Computed values

| crystal | symmetry | method | remark | result |
|---|---|---|---|---|
| orthorhombic ordered Hg0.5Zn0.5Se | Pmn21, No. 31 | PBEsol | - | polycrystalline shear modulus in the Voigt-Reuss-Hill approximation 19.87 GPa; E_VRH 53.35 GPa; Hill-averaged Poisson ratio 0.343; longitudinal wave velocity of the polycrystalline aggregate 3.458 km s⁻¹; S-wave velocity of the polycrystalline material 1.692 km s⁻¹; Debye temperature (elastic) 192.6 K |
| rhombohedral ordered In0.4Ga0.6As0.2Sb0.8 | R3m, No. 160 | PBEsol | - | polycrystalline shear modulus in the Voigt-Reuss-Hill approximation 25.87 GPa; E_VRH 66.14 GPa; elastic tensor component C11 87.14 GPa; elastic tensor component C12 32.76 GPa; elastic tensor component C13 27.87 GPa; elastic tensor component C33 95.89 GPa |
| orthorhombic RbHg2InSe4 | I222, No. 23 | PET-MAD-S 1.6+D3(BJ) (machine-learned potential) | - | polycrystalline shear modulus in the Voigt-Reuss-Hill approximation 10.00 GPa; E_VRH 25.85 GPa; Hill-averaged Poisson ratio 0.292; longitudinal wave velocity of the polycrystalline aggregate 2.370 km s⁻¹; S-wave velocity of the polycrystalline material 1.284 km s⁻¹; Debye temperature (elastic) 135.2 K |
| tetragonal Cu2TlAlS4 | I-42m, No. 121 | PET-OMAD-S (machine-learned potential) | - | polycrystalline shear modulus in the Voigt-Reuss-Hill approximation 26.38 GPa; E_VRH 70.74 GPa; elastic tensor component C11 95.97 GPa; elastic tensor component C12 64.87 GPa; elastic tensor component C13 63.60 GPa; elastic tensor component C33 91.61 GPa |
| tetragonal ZnAl2SnN4 | I-4, No. 82 | PET-OMAD-S+D3(BJ) (machine-learned potential) | - | polycrystalline shear modulus in the Voigt-Reuss-Hill approximation 83.93 GPa; E_VRH 217.2 GPa; elastic tensor component C11 241.6 GPa; elastic tensor component C12 147.3 GPa; elastic tensor component C13 142.3 GPa; elastic tensor component C33 235.9 GPa |
| orthorhombic ScAlB4 | Pmmm, No. 47 | PET-OMAD-S (machine-learned potential) | - | polycrystalline shear modulus in the Voigt-Reuss-Hill approximation 144.3 GPa; E_VRH 346.1 GPa; largest normal-mode wavenumber at the simulation cell's Brillouin-zone center 932.9 cm⁻¹; mixing enthalpy with respect to P6/mmm ScB2 and P6/mmm AlB2 -35.15 meV atom⁻¹; Hill-averaged Poisson ratio 0.199; longitudinal wave velocity of the polycrystalline aggregate 10.45 km s⁻¹ |
| cubic Rb2ZrF6 | Fm-3m, No. 225 | PBEsol | - | polycrystalline shear modulus in the Voigt-Reuss-Hill approximation 5.37 GPa; E_VRH 14.36 GPa; elastic tensor component C11 22.48 GPa; elastic tensor component C12 10.66 GPa; elastic tensor component C44 5.05 GPa |
| orthorhombic Ag7AuSn2Sb2 | Fmm2, No. 42 | PET-MAD-S 1.6 (machine-learned potential) | - | polycrystalline shear modulus in the Voigt-Reuss-Hill approximation 13.38 GPa; E_VRH 37.90 GPa; largest normal-mode wavenumber at the simulation cell's Brillouin-zone center 145.2 cm⁻¹; mixing enthalpy with respect to P4mm Ag4SnSb and P4mm Au4SnSb 1.496 meV atom⁻¹; Hill-averaged Poisson ratio 0.416; longitudinal wave velocity of the polycrystalline aggregate 3.126 km s⁻¹ |
| tetragonal MoPd8 | I4/mmm, No. 139 | PET-OMat-S (machine-learned potential) | - | polycrystalline shear modulus in the Voigt-Reuss-Hill approximation 72.04 GPa; E_VRH 190.8 GPa; elastic tensor component C11 290.5 GPa; elastic tensor component C12 98.07 GPa; elastic tensor component C13 152.8 GPa; elastic tensor component C33 240.3 GPa |
| rhombohedral InGa2B2As5 | R3m, No. 160 | PET-OMat-S (machine-learned potential) | - | polycrystalline shear modulus in the Voigt-Reuss-Hill approximation 39.62 GPa; E_VRH 100.1 GPa; elastic tensor component C11 114.6 GPa; elastic tensor component C12 39.84 GPa; elastic tensor component C13 42.00 GPa; elastic tensor component C33 168.0 GPa |
| rhombohedral SrNi2Cd | R-3m, No. 166 | MACE-MPA-0 (machine-learned potential) | - | polycrystalline shear modulus in the Voigt-Reuss-Hill approximation 21.01 GPa; E_VRH 55.83 GPa; elastic tensor component C11 107.6 GPa; elastic tensor component C12 68.04 GPa; elastic tensor component C13 18.26 GPa; elastic tensor component C33 83.97 GPa |
| monoclinic As4Se5 | P21/m, No. 11 | MACE-MPA-0+D3(BJ) (machine-learned potential) | - | polycrystalline shear modulus in the Voigt-Reuss-Hill approximation 7.17 GPa; E_VRH 18.84 GPa; Hill-averaged Poisson ratio 0.315 |
| orthorhombic ordered KNa0.25Li0.75S0.5Se0.5 | Fmm2, No. 42 | PBEsol | - | polycrystalline shear modulus in the Voigt-Reuss-Hill approximation 15.59 GPa; E_VRH 39.13 GPa; largest normal-mode wavenumber at the simulation cell's Brillouin-zone center 371.9 cm⁻¹; mixing enthalpy with respect to P4mm K2Li2SSe and P4mm K2Na2SSe 14.19 meV atom⁻¹; Hill-averaged Poisson ratio 0.255; longitudinal wave velocity of the polycrystalline aggregate 4.370 km s⁻¹ |
| monoclinic MgMn3STe3 | C2, No. 5 | PET-OMat-S (machine-learned potential) | doubtful | polycrystalline shear modulus in the Voigt-Reuss-Hill approximation 12.89 GPa; E_VRH 34.97 GPa; Hill-averaged Poisson ratio 0.356; longitudinal wave velocity of the polycrystalline aggregate 3.716 km s⁻¹; S-wave velocity of the polycrystalline material 1.755 km s⁻¹; Debye temperature (elastic) 189.3 K |
| cubic NaCa4B3N6 | Im-3m, No. 229 | PET-OMat-S (machine-learned potential) | - | polycrystalline shear modulus in the Voigt-Reuss-Hill approximation 47.68 GPa; E_VRH 119.1 GPa; elastic tensor component C11 189.0 GPa; elastic tensor component C12 23.83 GPa; elastic tensor component C44 32.45 GPa; Hill-averaged Poisson ratio 0.248 |
| CaYS2 | P4/mmm | PET-OMAD-S (machine-learned potential) | - | polycrystalline shear modulus in the Voigt-Reuss-Hill approximation 43.30 GPa; E_VRH 109.7 GPa; elastic tensor component C11 129.8 GPa; elastic tensor component C12 84.51 GPa; elastic tensor component C13 21.72 GPa; elastic tensor component C33 191.0 GPa |
| monoclinic SrBa2PbTeSe3 | Pm, No. 6 | PET-OMAD-S (machine-learned potential) | - | polycrystalline shear modulus in the Voigt-Reuss-Hill approximation 20.90 GPa; E_VRH 53.23 GPa; Hill-averaged Poisson ratio 0.273; longitudinal wave velocity of the polycrystalline aggregate 3.415 km s⁻¹; S-wave velocity of the polycrystalline material 1.907 km s⁻¹; Debye temperature (elastic) 195.6 K |
| orthorhombic Y2Sc2As3S | Cmmm, No. 65 | PET-OMAD-S (machine-learned potential) | - | polycrystalline shear modulus in the Voigt-Reuss-Hill approximation 52.52 GPa; E_VRH 131.2 GPa; largest normal-mode wavenumber at the simulation cell's Brillouin-zone center 308.6 cm⁻¹; mixing enthalpy with respect to Cmmm Sc4As3S and Cmmm Y4As3S 49.43 meV atom⁻¹; Hill-averaged Poisson ratio 0.249; longitudinal wave velocity of the polycrystalline aggregate 5.539 km s⁻¹ |
| tetragonal WNbMoAl | P4mm, No. 99 | MACE-MPA-0 (machine-learned potential) | - | polycrystalline shear modulus in the Voigt-Reuss-Hill approximation 63.93 GPa; E_VRH 173.6 GPa; elastic tensor component C11 304.3 GPa; elastic tensor component C12 171.1 GPa; elastic tensor component C13 159.5 GPa; elastic tensor component C33 253.7 GPa |
| BeCdSeTe | I212121 | PBEsol | - | polycrystalline shear modulus in the Voigt-Reuss-Hill approximation 25.78 GPa; E_VRH 67.05 GPa; Hill-averaged Poisson ratio 0.300; longitudinal wave velocity of the polycrystalline aggregate 4.031 km s⁻¹; S-wave velocity of the polycrystalline material 2.154 km s⁻¹ |
| orthorhombic TiCuAl | Imma, No. 74 | MACE-MPA-0 (machine-learned potential) | - | polycrystalline shear modulus in the Voigt-Reuss-Hill approximation 70.41 GPa; E_VRH 176.9 GPa; Hill-averaged Poisson ratio 0.256; longitudinal wave velocity of the polycrystalline aggregate 6.428 km s⁻¹; S-wave velocity of the polycrystalline material 3.680 km s⁻¹; Debye temperature (elastic) 496.5 K |
| K3Cu3P2 | R-3m | PBEsol | - | polycrystalline shear modulus in the Voigt-Reuss-Hill approximation 14.03 GPa; E_VRH 36.52 GPa; elastic tensor component C11 51.21 GPa; elastic tensor component C12 14.25 GPa; elastic tensor component C13 22.16 GPa |
| hexagonal TaAu5 | P-62m, No. 189 | EAM (force field) | - | polycrystalline shear modulus in the Voigt-Reuss-Hill approximation 20.63 GPa; E_VRH 59.17 GPa; elastic tensor component C11 179.3 GPa; elastic tensor component C12 149.0 GPa; elastic tensor component C13 118.4 GPa; elastic tensor component C33 222.8 GPa |
| SrCu3Ag2 | P6/mmm | SevenNet-0 (machine-learned potential) | - | polycrystalline shear modulus in the Voigt-Reuss-Hill approximation 25.57 GPa; E_VRH 68.51 GPa; elastic tensor component C11 94.94 GPa; elastic tensor component C12 48.64 GPa; elastic tensor component C13 56.94 GPa; elastic tensor component C33 142.0 GPa |